Simulation summary

compound  system  theory  remark  result
C/MoSi2(110) (atomic adlayer, tetragonal substrate, Mo/Si termination)  simulation cell of 1.25 nm² in the surface plane  rev-vdW-DF2  not checked against measurements; the surface itself rearranges; lies above a mixture of thinner and denser layers in rev-vdW-DF2  mean reaction energy per adsorbate for forming the adlayer from CH4(g) and H2(g), at 5.6 nm⁻² 2.21 eV
an adlayer of atomic Br on Al/Sc-terminated Al3Sc(111)  1.16 nm² cell  rev-vdW-DF2  not checked against measurements  average formation energy per adsorbate at a coverage of 6.9 nm⁻², relative to gas-phase Br2 -2.14 eV; average formation energy per adsorbate at a coverage of 7.7 nm⁻², relative to gas-phase Br2 -2.08 eV; average formation energy per adsorbate at a coverage of 10.3 nm⁻², relative to gas-phase Br2 -1.81 eV
adlayer of ScCp on Sc/Si-terminated ScSi(010) (axes c < a < b)  simulation cell of 1.16 nm² in the surface plane  rev-vdW-DF2  not checked against measurements; at best metastable in rev-vdW-DF2  integral formation energy per adsorbate at 5.2 nm⁻², Sc(s)/CH4(g)/H2(g) references 4.19 eV
an adlayer of atomic Br on Si-terminated Mo5Si3(110)  1.01 nm² cell  r2SCAN+rVV10//rev-vdW-DF2  not checked against measurements  average formation energy per adsorbate at a coverage of 1.0 nm⁻², relative to gas-phase Br2 -2.39 eV; average formation energy per adsorbate at a coverage of 2.0 nm⁻², relative to gas-phase Br2 -2.37 eV; average formation energy per adsorbate at a coverage of 3.0 nm⁻², relative to gas-phase Br2 -2.34 eV; average formation energy per adsorbate at a coverage of 5.0 nm⁻², relative to gas-phase Br2 -2.11 eV; average formation energy per adsorbate at a coverage of 6.0 nm⁻², relative to gas-phase Br2 -2.04 eV; average formation energy per adsorbate at a coverage of 7.0 nm⁻², relative to gas-phase Br2 -1.94 eV